First-principles data

With mBEEF, we obtain for Sc4Ir3 (space group R-3m) a density of states within about 0.2 eV of the Fermi level of 0.602 states/eV per atom. With PBEsol+DMFT, we obtain for Mn2VB4 (space group P1) a largest lasting moment of a d shell in the paramagnet of 1.582 μB and a largest instantaneous moment of a d shell of 2.390 μB.